DFT results

Ga3AlNAs3 in Pm, +0.5% biaxial strain in the (001) plane by r2SCAN → cell volume per atom 19.3 A^3/atom
hexagonal Ni3In, biaxially strained by +3% in the (11-20) plane by r2SCAN → lattice constant a 5.376 Å, c-axis lattice parameter 4.310 Å, calculated density 9.212 g/cm3, avg. NN distance r_NN 2.507 Å, distance from nickel to the closest atom in its first coordination shell 2.481 Å, maximum first-shell Ni–neighbour separation r_max 2.896 Å [experimental value: unstrained Ni3In (Ni3Sn type, P63/mmc): a = 5.32, c = 4.24 Å]
KNaTl2I4 in P2/m, #10, under uniaxial strain of +1.5% in the [100] direction by HLE16 → theoretical band-gap energy 4.44 eV
Ga2Al2N3Sb in Cm, #8 by r2SCAN → lowest zone-centre optic mode frequency (negative when imaginary) 75.38 cm^-1
YMnRuGe2 in F222, #22 by PBEsol → cell volume per atom 16.8 A^3/atom
WAlS4 in C2/m, #12 by PET-MAD-S 1.6 (machine-learned potential) → G_H 43.64 GPa, Hill Young's modulus E_H 104.6 GPa, ν_H 0.198, speed of sound (longitudinal, polycrystalline) 4.826 km s⁻¹, polycrystalline transverse sound velocity 2.962 km s⁻¹, θ_D from elastic constants 365.6 K
AcScTeO6 in P312, #149, uniaxial ε_[0001] = +2%, ε_⊥ = 0 by HSE06 → avg. NN distance r_NN 2.018 Å, distance from actinium to the closest atom in its first coordination shell 2.567 Å, maximum first-shell Ac–neighbour separation r_max 2.567 Å
Nb6Al2InC3 in Cm by r2SCAN → mean nearest-neighbour (NN) distance of indium for a coordination number of 12 3.030 Å, mean nearest-neighbour (NN) distance of aluminum for a coordination number of 12 3.023 Å
YCu3Al2 in Cmmm by PBEsol → electrical resistivity at 300 K 12.0 micro-ohm cm
HgZn2SSe2 in Imm2, #44 by LDA (remark: doubtful: the gap is so narrow that the bands may be inverted) → direction-averaged hole mass m_h (harmonic mean) 0.081 m_0
CdHgZn2S4 in R3m, #160, uniaxial ε_[11-20] = -4.5%, ε_⊥ = 0 by HSE06 → theoretical direct band gap 1.599 eV, strain energy E_s 14.87 meV atom⁻¹, axial stress under uniaxial loading (tensile positive) -4.745 GPa
Ag2RuBr6 in R-3 by r²SCAN+rVV10 (remark: without LO-TO splitting) → ω_max(Γ) 222 cm^-1